First-principles data

Crystal  Symmetry  Functional  Remark  BSE-calculated cross-section σ at the first peak of the beryllium K-edge NEXAFS spectrum [Mb]
ZnBe₂S₃  Fdd2, No. 43  the Bethe-Salpeter equation for an X-ray absorption spectrum (on r2SCAN's bands)  at one of Be's 3 sites  11.8